Calculated properties

Within r2SCAN on HSE06 geometries, Be on Si's site next to Mg on Si's site in 4H-SiC in P63mc (4H polytype, charge -1, spin 1/2, on the hexagonal site of Si and the hexagonal site of Si, about C1 symmetry, nucleus: C with 4 Si at 1.88 to 1.91 Å, 2.89 Å from the atom with the most spin) (remark: may be spin-contaminated; in a test radical the isotropic part was over 25% off the all-electron value) is found to have an isotropic ¹³C hyperfine coupling a of 20.0 MHz and an axial ¹³C hyperfine coupling b (A∥ = a + 2b) of 10.1 MHz.

Be on C's site next to Si on C's site in C in Fd-3m (charge -1, spin 1/2, about C3v symmetry, nucleus: C with 3 C at 1.51 to 1.53 Å and 1 Be at 1.61 Å, 2.51 Å from the atom with the most spin, mean of 3 alike) was studied in PBEsol on HSE06 geometries, where its isotropic ¹³C hyperfine coupling a equals 12.2 MHz, its axial ¹³C hyperfine coupling b (A∥ = a + 2b) equals 7.45 MHz and its net spin on the atom (in its Voronoi cell) equals 0.061 electrons.